Computed values

At the DFT-r2SCAN level, the (20$\bar{1}$) facet of strontium calcium iron arsenide (SrCa$_{2}$Fe$_{6}$As$_{6}$) in C2/m, monoclinic shows a γ$_{surf}$ of 0.63 J/m2. At the DFT-r2SCAN level, the (010) surface of MnCoB in Fmmm shows a γ$_{surf}$ of 2.56 J/m2. At the r²SCAN+rVV10 level, the (101) facet of cristobalite-type NOP in I2$_{1}$2$_{1}$2$_{1}$, orthorhombic (remark: may be polar) shows a γ$_{surf}$ of 2.18 J/m2. At the DFT-r2SCAN level, the (231) surface of TaNb4Ni4P4 in I4/m (no spin) shows a γ$_{surf}$ of 2.14 J/m2. According to DFT-PBEsol, the (10$\bar{1}$1) facet of lanthanum rhodium germanide (La$_{2}$Rh$_{3}$Ge) in R$\bar{3}$m, rhombohedral has a γ$_{surf}$ of 1.38 J/m2. According to DFT-r2SCAN, the (11$\bar{2}$) facet of Ce-Sm-Ru compound CeSm$_{2}$Ru$_{2}$ in C2/c, monoclinic has a γ$_{surf}$ of 1.11 J/m2. According to DFT-r2SCAN, the (20$\bar{3}$) facet of Y-Fe-Ni compound Y$_{6}$Fe$_{3}$Ni in Cm, monoclinic has a γ$_{surf}$ of 0.93 J/m2. According to r²SCAN+rVV10, the (103) facet of beryllium cadmium tin arsenide (BeCdSn$_{2}$As$_{4}$) in I$\bar{4}$2m, tetragonal has a γ$_{surf}$ of 0.90 J/m2. At the DFT-r2SCAN level, the (110) facet of Sc-Mn-Ni compound ScMnNi$_{4}$ in F$\bar{4}$3m, cubic shows a γ$_{surf}$ of 2.15 J/m2. According to r²SCAN+rVV10, the (112) surface of ZrNbFe4Sn2 in P4/mmm has a γ$_{surf}$ of 1.89 J/m2. According to r²SCAN+rVV10, the (12-32) surface of Rh2Te6O15 in R-3 (remark: may be polar) has a γ$_{surf}$ of 0.82 J/m2. At the DFT-r2SCAN level, the (11$\bar{2}$) facet of AlAsCaO$_{6}$Sr in Cm, monoclinic (remark: may be polar) shows a γ$_{surf}$ of 1.27 J/m2.